First-principles data

1. Ta4N3 (I4/mmm, #139), Pd at an interstitial site (Pd_i), vacancy-ordered rock-salt structure: RPBE on r²SCAN geometries (remark: not checked against measurements) solution energy of Pd relative to bulk Pd 4.56 eV
2. Ti5Si3 (pentatitanium trisilicide) (P63/mcm, #193), Mg-on-Ti substitution (MgTi), the lowest of the inequivalent sites, rich limits set by the pure elements or spontaneous vacancies, ignoring other compounds: r2SCAN (remark: not checked against measurements) dissolution energy of Mg from bulk Mg (Ti-rich) 1.45 eV, dissolution energy of Mg from bulk Mg (Si-rich) 0.15 eV
3. MoSi2 (moly disilicide) (I4/mmm, #139), In-on-Si substitution (InSi), rich limits set by the pure elements or spontaneous vacancies, ignoring other compounds: r2SCAN (remark: not checked against measurements; may not be converged with the cell's size) dissolution energy of In from bulk In (Mo-rich) 1.52 eV, dissolution energy of In from bulk In (Si-rich) 2.22 eV
4. AlMo3 (Pm-3n, #223), Ge-on-Al substitution (GeAl): r2SCAN (remark: not checked against measurements) solution energy of Ge relative to bulk Ge and bulk Al 0.31 eV